At the the study of doping limits (r²SCAN, against HSE06's band edges) level, chalcopyrite AgInSe$_{2}$ (space group I$\bar{4}$2d) shows a p-type Fermi level limit above E$_{v}$ of -0.06 eV and an n-type doping limit below the conduction band minimum of -0.29 eV.
According to the study of doping limits (r²SCAN+rVV10, against HSE06's band edges), As$_{2}$Se$_{2}$S (space group C2/m) has a p-type Fermi level limit above E$_{v}$ of -0.04 eV.
At the the study of doping limits (r²SCAN, against HSE06's band edges) level, AgZn$_{2}$InTe$_{4}$ (space group I$\bar{4}$) shows a p-type Fermi level limit above E$_{v}$ of 0.22 eV and an n-type doping limit below the conduction band minimum of 0.17 eV.
According to the study of doping limits (r²SCAN, against HSE06's band edges), TiSnO4 (space group Pmn21) has a p-type Fermi level limit above E$_{v}$ of 1.31 eV, an n-type doping limit below the conduction band minimum of -0.23 eV and a lesser of the p-type doping limit above E$_{V}$ and the n-type doping limit below E$_{C}$ of -0.23 eV.
At the the study of doping limits (r²SCAN+rVV10, against HSE06's band edges) level, InAlN2 (space group P3m1) shows a p-type Fermi level limit above E$_{v}$ of 0.57 eV and an n-type doping limit below the conduction band minimum of -1.20 eV.
At the the study of doping limits (r²SCAN+rVV10, against HSE06's band edges) level, AgGaTe$_{2}$ (space group I$\bar{4}$2d) shows a p-type Fermi level limit above E$_{v}$ of -0.29 eV and an n-type doping limit below the conduction band minimum of 0.531 eV.
At the the study of doping limits (r²SCAN, against HSE06's band edges) level, AgIn$_{5}$S$_{8}$ (space group Pmma) shows a p-type Fermi level limit above E$_{v}$ of 0.60 eV and an n-type doping limit below the conduction band minimum of -0.35 eV.
According to the study of doping limits (r²SCAN+rVV10, against HSE06's band edges), GaSiTe (space group P$\bar{3}$m1) has a p-type Fermi level limit above E$_{v}$ of -0.48 eV and an n-type doping limit below the conduction band minimum of 0.25 eV.
At the the study of doping limits (r²SCAN+rVV10, against HSE06's band edges) level, CdTe shows a p-type Fermi level limit above E$_{v}$ of -0.25 eV and an n-type doping limit below the conduction band minimum of -0.28 eV.
According to the study of doping limits (r²SCAN, against HSE06's band edges), CaTiSiO5 (space group C2/c) has a p-type Fermi level limit above E$_{v}$ of 1.76 eV and an n-type doping limit below the conduction band minimum of -0.29 eV.
According to the study of doping limits (r²SCAN, against HSE06's band edges), SmScO3 (space group Ibca) has a p-type Fermi level limit above E$_{v}$ of 0.81 eV and an n-type doping limit below the conduction band minimum of 0.012 eV.
At the the study of doping limits (r²SCAN, against HSE06's band edges) level, Rb2ZnSnSe4 (space group I-4) shows a p-type Fermi level limit above E$_{v}$ of 0.29 eV and an n-type doping limit below the conduction band minimum of 0.40 eV.